Within ωB97X-D3(BJ), the gas-phase protonolysis TS for TiF₂I₂ + HF → TiF₃I + HI (singlet path) is found to have a breaking titanium–iodine bond distance of 2.90 angstrom, a Mayer bond order (MBO) of the Ti–I bond being broken of 0.59, a breaking hydrogen–fluorine bond distance of 1.24 angstrom, a Mayer bond order (MBO) of the H–F bond being broken of 0.34, an incipient Ti–F bond distance of 1.94 angstrom and a Mayer's bond order for the nascent titanium-fluorine bond of 0.54.